Simulation summary

We ran r2SCAN+rVV10 on monoclinic Sr6IrCu in No. 12 and found that its interband ε2 at 0.5 eV is 44, its interband ε2 at 0.75 eV is 32, its interband ε2 at 1 eV is 24, its interband ε2 at 1.25 eV is 21, its interband ε2 at 1.5 eV is 15 and its interband ε2 at 2 eV is 8.5. We ran DFT-r2SCAN on triclinic Na4PdP2S8 in No. 2 and found that its electron effective mass m* is 3.30 m0. We ran DFT-r2SCAN on LaNiSi in I41md and found that its C11 is 141 GPa, its C12 is 74.8 GPa, its C13 is 71.7 GPa, its C33 is 152 GPa, its C44 is 29.4 GPa and its C66 is 42.5 GPa. We ran DFT-r2SCAN on hexagonal Y3Ru4Al12 in No. 194 and found that its bulk modulus (K) is 130 GPa. We ran DFT-r2SCAN on K2Cr2HAsO10 in P3221 and found that its principal EFG component Vzz at the Cr site is 5.26 ×10²¹ V/m², its η of the EFG at Cr is 0.32, its Cr quadrupolar coupling constant CQ (absolute value) is 19.1 MHz, its highest-frequency Cr NQR line is 9.71 MHz, its principal EFG component Vzz at the H site is 0.60 ×10²¹ V/m² and its η of the EFG at H is 0.34. We ran DFT-r2SCAN on tetragonal Ta2Nb5Ir in No. 139 and found that its K0 is 210 GPa. We ran DFT-r2SCAN on C14 HfOs2 and found that its optical absorption per unit volume of a small spherical particle in water between 400 and 700 nm is 11 μm²/μm³ and its optical absorption per unit volume of a small spherical particle in water between 700 and 1350 nm is 3.3 μm²/μm³. When rhombohedral ZnMn4F10 in No. 166 is calculated with DFT-HSE06, the largest absolute integrated magnetization in any Mn atomic sphere is 4.40 μ_B. We ran DFT-r2SCAN on trigonal CaAgAu2Al2 in No. 164 and found that its principal EFG component Vzz at the Ca site is -0.65 ×10²¹ V/m², its η of the EFG at Ca is 0.00, its Ca quadrupolar coupling constant CQ (absolute value) is 0.639 MHz, its highest-frequency Ca NQR line is 0.137 MHz, its principal EFG component Vzz at the Ag site is 2.24 ×10²¹ V/m² and its η of the EFG at Ag is 0.00. We ran DFT-r2SCAN on monoclinic Sr2GeAsN in No. 11 and found that its electron effective mass mn* (density of states) is 0.42 m0, its effective conduction band density of states (300 K) is 6.9e+18 cm⁻³, its energy difference between the first and second conduction bands is 0.76 eV, its effective mass of holes is 0.61 m0, its density-of-states mass md* for holes is 1.5 m0 and its 300 K effective density of valence-band states NV is 4.5e+19 cm⁻³. We ran r2SCAN+U+rVV10 on monoclinic TlTiVCl6 in No. 15 and found that its splitting between the top valence band and the next same-spin band is 0.00 eV. When tetragonal Cs2NbIBr5 in No. 107 is calculated with r2SCAN+rVV10, the 300 K effective density of valence-band states NV is 3e+19 cm⁻³, the splitting between the top valence band and the next same-spin band is 1.80 eV and the magnitude of the VBM offset between spin channels is 1.35 eV. We ran DFT-r2SCAN on monoclinic Ba2AuZn6Al in No. 12 and found that its reflectance at 450 nm is 58 %, its reflectance at 550 nm is 60 %, its reflectance at 633 nm is 65 % and its reflectance at 650 nm is 65 %. We ran DFT-r2SCAN on monoclinic RhPt6Cu in No. 12 and found that its rhodium 4d occupation number per atom is 8.2, its rhodium 4d band centre (filled states only, Fermi level at zero) is -2.72 eV, its platinum 5d occupation number per atom is 8.9, its platinum 5d band centre (filled states only, Fermi level at zero) is -3.50 eV, its copper 3d occupation number per atom is 9.7 and its copper 3d band centre (filled states only, Fermi level at zero) is -2.36 eV. We ran DFT-r2SCAN on MgV6Ge6 in P6/mmm and found that its density of electronic states at εF is 0.41 per eV per atom. We ran DFT-r2SCAN on LaAgIn3 in I4mm and found that its principal EFG component Vzz at the La site is 6.06 ×10²¹ V/m², its η of the EFG at La is 0.00, its La quadrupolar coupling constant CQ (absolute value) is 30.2 MHz, its highest-frequency La NQR line is 6.47 MHz, its principal EFG component Vzz at the Ag site is -2.51 ×10²¹ V/m² and its η of the EFG at Ag is 0.00.